Simulation summary

Task: estimate the perturbation theory for the dielectric response (r2SCAN) result for trigonal Se.
Answer: clamped-ion dielectric constant ε∞ for polaron modeling 10.53

Q: What does a fit to the RPA's screening (on r2SCAN's bands) give for half-Heusler PtTiGe?
A: The inverse screening radius is 1.40 Å⁻¹.

Q: What does an optimally tuned hybrid give for calcite CaCO3 (R-3c)?
A: The theoretical energy band gap is 9.29 eV.

Q: What does Boltzmann equation in the hybrid HSE06 give for Ba2GeP2 (#14)?
A: The proportion of κ_lat carried by interband phonon tunnelling at 300 K in HSE06 is 6.99 %, the κL anisotropy (max/min) at 300 K from the HSE06 phonon BTE is 1.13, the lattice contribution to the thermal conductivity at 300 K, minimized over direction (Boltzmann equation, HSE06 hybrid functional) is 1.70 W/(m·K), the HSE06 average phonon linewidth-to-frequency ratio at 300 K is 1.8 % and the mean phonon thermal conductivity at 300 K from Boltzmann transport with the HSE06 hybrid functional is 1.80 W/(m·K).

Task: estimate the phonons alone in r2SCAN, at 300 K result for Ga2Ta4C (#12).
Answer: mean free path of conduction electrons at 300 K with the r2SCAN meta-GGA 6.9 nm

Task: estimate the r²SCAN result for the (102) surface of Fe2MnGe2 (#51).
Answer: surface energy per unit area 1.45 J m-2

Q: What does G0W0 from r2SCAN give for D022 Ga3Ta?
A: The hot-electron lifetime at 2 eV (G0W0) is 10.9 fs, the electron IMFP at 2 eV (G0W0) is 5.3 nm, the electron IMFP at 5 eV (G0W0) is 1.8 nm, the G0W0 quasiparticle lifetime of holes 2 eV below the Fermi level is 13.9 fs and the inelastic scattering length of holes at 2 eV in the G0W0 approximation is 7.9 nm.

Q: What does r2SCAN+rVV10 give for ErCsS2 (#166)?
A: The density is 5.41 g/cc and the ΔE vs. competing phases is -85 meV/atom.

Task: estimate the rev-vdW-DF2 result for LaTe3 (#63).
Answer: E_f -1.10 eV atom⁻¹

Q: What does r²SCAN give for Ca2Cu (Pnma)?
A: The degree of current spin polarization (negative when minority-spin dominated) is 0.00 %, the smallest principal plasma frequency is 3.03 eV, the largest principal plasma frequency is 3.56 eV, the product of bulk resistivity and electron mean free path is 20.4 10⁻¹⁶ Ω m², the best-axis ρλ product is 18.6 10⁻¹⁶ Ω m² and the product of bulk resistivity and mean free path along the least favourable axis is 24.0 10⁻¹⁶ Ω m².

Task: estimate the r²SCAN result for the (110) surface of MoZn7 (Fm-3m).
Answer: workfunction 4.27 eV

Q: What does r²SCAN give for Hf4PdCu (Cmmm)?
A: The magnetic moment per atom is 0.00 μB per atom.

Task: estimate the r²SCAN result for Rh2Sc3Y2 (#12).
Answer: density 5.34 g/cc, ΔE vs. competing phases 27 meV/atom and density of states at the Fermi level 0.98 per eV per atom

Task: estimate the Meep, on r2SCAN with the gap of HSE06 result for HfMgN2 (#166).
Answer: efficiency of one zone of a flat lens at a wavelength of 633 nm 69.3 %

Q: What does r2SCAN, from the optical spectrum give for InLa3C (#221)?
A: The free-carrier plasma energy is 2.10 eV.

Q: What does phonons at Γ and the response to a field (r2SCAN+rVV10) give for TlSeS2 (P1)?
A: The DC dielectric constant specified in the AMSET settings is 12.6 and the effective polar optical phonon energy ħω_po is 12 meV.